## fcc Cu(110) with one adsorbed Ta atom per cell, 108 Å² surface cell
DFT (r2SCAN) results
average Cu–Ta bond length between deposited atoms and the substrate: 2.64 Å